DFT results

r2SCAN+rVV10 predicts that a gain peak (mostly the O-H stretch of OH bonded to Si) in the infrared difference spectrum (after less before, reacting groups only, field normal to the surface, 20 cm-1 line width) of the step O-MoOCl3* + H2S → O-MoOCl2(SH)* + HCl (earlier: MoOCl4 binds at O-H and loses Cl as HCl) on hydroxylated (101) face of α-cristobalite SiO2 with 4.9 OH nm⁻² present as single silanols (supercell cross-section 1.6 nm²) (remark: not checked against measurements; the product may have lower forms) has an infrared intensity per cell of a single line as high as the gain peak of 23 km/mol.